* tungsten gallium sulfide WGaS4 (space group C2/m, monoclinic): HSE12s harmonic average of the effective mass of holes over crystal directions 0.347 m0
* Sr3Ag2Mg2P4 (space group P-3m1): DFT-r2SCAN harmonic average of the effective mass of holes over crystal directions 0.169 m0, Hill shear modulus 41.79 GPa, Young's modulus (Voigt–Reuss–Hill average) 101.9 GPa, C11 131.8 GPa, C12 41.95 GPa
* La2InSbTe6 (space group Cm): vdW-DF3-opt1 harmonic average of the effective mass of holes over crystal directions 0.519 m0
* lithium zinc indium selenide LiZn2InSe4 (space group I-42m, tetragonal): vdW-DF2 harmonic average of the effective mass of holes over crystal directions 0.290 m0
* Zn5S3Te2 (space group Imm2, orthorhombic): DFT-PBEsol harmonic average of the effective mass of holes over crystal directions 0.371 m0, Hill shear modulus 29.75 GPa, Young's modulus (Voigt–Reuss–Hill average) 77.25 GPa, Poisson's ratio (Voigt–Reuss–Hill average) 0.298, v_L (polycrystal) 4.534 km/s
* magnesium zinc selenide MgZn5Se6 (space group P3m1, trigonal): N12 harmonic average of the effective mass of holes over crystal directions 0.334 m0
* Hf2P2Se (space group P-3m1, trigonal): DFT-PBEsol (remark: doubtful: the gap is so narrow that the bands may be inverted) harmonic average of the effective mass of holes over crystal directions 0.603 m0
* HgInBr (space group F-43m): DFT-PBEsol (remark: doubtful: the gap is so narrow that the bands may be inverted) harmonic average of the effective mass of holes over crystal directions 0.151 m0
* AsFCl2 (space group Cm, monoclinic): TASK harmonic average of the effective mass of holes over crystal directions 1.612 m0
* calcium zinc mercury arsenide Ca4ZnHg3As4 (space group P1, triclinic): DFT-PBEsol (remark: doubtful: the gap is so narrow that the bands may be inverted) harmonic average of the effective mass of holes over crystal directions 0.391 m0
* CaYPS (space group R3m, rhombohedral): LMBJ harmonic average of the effective mass of holes over crystal directions 0.559 m0
* cadmium lead oxide CdPbO3 (space group R-3, rhombohedral): DFT-r2SCAN (remark: doubtful: the gap is so narrow that the bands may be inverted) harmonic average of the effective mass of holes over crystal directions 1.985 m0
* SrLaNaSSe2 (space group Cmcm, orthorhombic): vdW-DF-C09 harmonic average of the effective mass of holes over crystal directions 0.870 m0
* SrPbBr3Cl (space group Pmm2, orthorhombic): DFT-r2SCAN (remark: doubtful) harmonic average of the effective mass of holes over crystal directions 1.320 m0
* K4Pt2S2TeSe (space group Cm, monoclinic): DFT-HSE06 (remark: doubtful) harmonic average of the effective mass of holes over crystal directions 1.588 m0
* RbSnS2F (space group P21/m, monoclinic): WC (remark: doubtful) harmonic average of the effective mass of holes over crystal directions 2.519 m0